DFT results

otherwise H-covered Si(001)-2×1, band of the symmetric Si-H stretch of SiH3 bonded to Ge (2 modes per cell) at the reacting site after the step Si2H6(g) → SiH3* + SiH3* (at the two atoms of one dimer (bare Ge and bare Ge)), 2.4 nm² cell / r2SCAN+rVV10 (remark: the product may have lower forms) / mean bond distance of the stretching bonds 1.485 Å / Cartesian spring constant between the bonded atoms along the internuclear axis 16.7 eV/Å²
α-cristobalite SiO2(101) with a single-silanol density of 4.9 nm⁻², band of the antisymmetric Si-H stretch of SiH2 bonded to I and O (one mode per cell) at the reacting site after the step O-H* + SiH2I2 → O-SiH2I* + HI, supercell cross-section 1.6 nm² / rev-vdW-DF2 (remark: the product may have lower forms) / mean bond distance of the stretching bonds 1.483 Å